## CrB-type tungsten monoboride, (100) single crystal, in-plane transport perpendicular to [001], fully diffuse surface scattering (p = 0)
r²SCAN + a Boltzmann size-effect model results
remark: not checked against measurements; its bulk resistivity comes from a calculation that missed its lab check
ρ_film (5 nm, 295 K): 17.9 uOhm cm
ρ_film (10 nm, 295 K): 15.1 uOhm cm
ρ_film (20 nm, 295 K): 13.7 uOhm cm

## low-density a-InGaZnO4 model with ρ = 5.24 g·cm⁻³, In atom (bonded to 5 O; 3.49 Å from the defect) at an O vacancy holding two H (charge +2; as one H on metal and a hydroxyl; the missing O was bonded to 2 Ga and 1 Zn; nearest metals Ga at 1.9 Å, Ga at 1.9 Å, Zn at 2.6 Å, In at 3.6 Å and Ga at 3.8 Å)
LAK on r²SCAN geometries results
remark: such values missed their lab check, which had only other elements; a learned potential made the glass
quadrupole coupling constant C_Q of ¹¹⁵In: -245 MHz

## amorphous SiO2 surface with a free OH density of 1.4 nm⁻², one impact of a neutral 35 eV Ar atom, incident along the normal, aimed at a point 0.1 Å from the highest Si atom, on a line that passes 1.28 Å from O at the top and 1.96 Å from H 0.1 Å above the top, slab at 0 K, at the moment of the greatest force on the projectile
RPBE on r²SCAN geometries results
remark: not checked against measurements; one trajectory, not a mean; a learned potential made the glass
PE vs. resting slab + distant projectile: 16.98 eV

## HfO2 in Pca21, S on O's site, on the 4a site with 3 Hf + 1 O neighbours at a mean 2.21 Å, with the pure elements as reservoirs
rev-vdW-DF2 with HSE06 band edges results
remark: not checked against measurements
formation energy for EF in the middle of the band gap: 5.13 eV
preferred defect charge q with the electron chemical potential at mid-gap: 0.00 e